DFT results

formula	space group	case	functional	remark	result
hexagonal V3AsTe3	P6_3/m	(10-10) face, terminated by Te over V	r2SCAN	-	surface energy σ 0.61 J/m²
delafossite CuScO2	R-3m	O-site C	r2SCAN with HSE06 band edges	-	emission FWHM at 300 K for electron capture in charge state 0 0.44 eV
monoclinic zirconium nitride (Zr4N3)	C2/m	(100) face, terminated by N over 2 Zr and, on the other side, terminated by 2 Zr over 2 N	r2SCAN	-	average surface energy of the two slab faces 2.46 J/m²; directionally averaged mean tensile surface stress f 0.3 N/m
Ag2ZnI4	Pmn21	(010) surface, ending in Ag2I2 over Zn, from the bulk band edges	r2SCAN+rVV10	-	electron affinity (EA) 3.74 eV
vacancy-ordered double perovskite Cs2TeI6	-	Te-site Sn	r2SCAN+rVV10 with HSE06 band edges	further charges may be stable	number of unpaired electrons in the 0 charge state 0.00; number of unpaired electrons in the -1 charge state 1
tetragonal barium ruthenium oxide (Ba3Ru2O7)	I4/mmm	(101) face, terminated by half a plane of Ba over O, Ba and O	r2SCAN	-	surface energy σ 0.99 J/m²
monoclinic barium iron selenide (BaFe2Se3)	Pm	(100) face, terminated by Se over Ba, from the bulk band edges	r2SCAN+rVV10	-	VBM depth below vacuum 5.18 eV
orthorhombic indium aluminum nitride (In2AlN3)	Cmc2_1	N interstitial, reservoirs: phases into which the host would decompose	r2SCAN with HSE06 band edges	-	midgap formation energy 3.21 eV
InAl3Sb4	P-43m	Sb on In's site, in the growth that favours it most	r2SCAN+rVV10 with HSE06 band edges	further charges may be stable	defect formation energy of the +2 charge state for E_F at the valence band edge 0.25 eV; defect formation energy of the +1 charge state for E_F at the valence band edge 0.72 eV; defect formation energy of the 0 charge state for E_F at the valence band edge 1.58 eV
PbTi3O7	P21/m	interstitial Pb, in the growth that favours it most	r2SCAN with HSE06 band edges	further charges may be stable	midgap formation energy 2.32 eV
tetragonal magnesium beryllium selenide (MgBeSe2)	I-42d	Mg-site Li	DD-RSH-CAM	further charges may be stable	(+/0) level relative to the valence band maximum 0.64 eV; (+/0) level's depth below the conduction band minimum 3.64 eV; (0/−) level relative to the valence band maximum 0.77 eV; (0/−) level's depth below the conduction band minimum 3.51 eV
monoclinic barium cadmium antimonide (Ba2Cd2Sb3)	C2/m	(001) face, terminated by Ba over Sb	r2SCAN+rVV10	-	displacement of surface barium atoms away from the middle of the slab -0.18 Å
hafnon (HfSiO4)	-	Si-Y pair (Si_Hf–Y_Hf)	r2SCAN	the host may rearrange around Si_Hf–Y_Hf(+1); the host may rearrange around Si_Hf(+2)	binding energy E_b for Si_Hf (q = +2) + Y_Hf (q = -1) ⇌ (Si_Hf-Y_Hf) (q = +1) (energy cost of separating the pair) 0.73 eV
beta-TeO2	Pbca	(001) face, terminated by half a plane of Te over half a plane of O, half a plane of O, half a plane of Te and Te, from the bulk band edges	HSE06	-	VBM depth below vacuum 5.80 eV
orthorhombic titanium nitride (Ti4N3)	Cmmm	(010) face, terminated by Ti2N2 over Ti2N and, on the other side, terminated by Ti2N over Ti2N2	r2SCAN	-	average surface energy of the two slab faces 1.86 J/m²; directionally averaged mean tensile surface stress f 3.5 N/m
tetragonal copper magnesium titanium sulfide (Cu2MgTiS4)	I-42m	missing S atom	r2SCAN with HSE06 band edges	-	(2+/+) level relative to the valence band maximum 0.37 eV; (2+/+) level's depth below the conduction band minimum 1.58 eV; (+/0) level relative to the valence band maximum 1.46 eV; (+/0) level's depth below the conduction band minimum 0.49 eV; (0/−) level relative to the valence band maximum 1.74 eV; (0/−) level's depth below the conduction band minimum 0.21 eV